Calculated properties

## Ti$_5$S$_8$ [C2/m]
r²SCAN results
bulk modulus K: 73 GPa

## ScCrGe$_2$ [Pbam]
r²SCAN results
bulk modulus K: 97 GPa

## CaCu$_3$Sn$_4$O$_{12}$ [Im$\bar{3}$]
r2SCAN+U+rVV10 results
bulk modulus K: 207 GPa

## Nb$_2$Ru$_3$Pt$_3$ [Pmmm]
r²SCAN results
bulk modulus K: 290 GPa

## Gd4Te7 [P-42m]
r²SCAN results
bulk modulus K: 57 GPa

## ferrous aluminate [I4$_1$/amd]
r2SCAN+U results
bulk modulus K: 206 GPa
measured: FeAl2O4 (hercynite spinel): bulk modulus = 210.3 GPa (adiabatic)

## Mg6Se5S [C2/m]
r2SCAN+rVV10 results
bulk modulus K: 70 GPa

## Ca$_2$ZrSi$_4$O$_{12}$ [P2$_1$/m]
r²SCAN results
bulk modulus K: 93 GPa